Calculated properties

Pb3CdTe4 (C2/m) / PET-OMAD-S (machine-learned potential) / shear modulus (Hill average): 17.93 GPa / Young's modulus (Hill average): 47.25 GPa / Poisson's ratio (Hill average): 0.318 / longitudinal speed of sound in a polycrystal: 2.867 km/s / transverse speed of sound in a polycrystal: 1.482 km/s / elastic Debye temperature: 156.2 K
Na2K3RbP2 (P3m1) / MACE-MPA-0 (machine-learned potential) / shear modulus (Hill average): 10.79 GPa / Young's modulus (Hill average): 26.45 GPa / elastic constant C11: 34.92 GPa / elastic constant C12: 11.52 GPa / elastic constant C13: 8.97 GPa / elastic constant C33: 21.11 GPa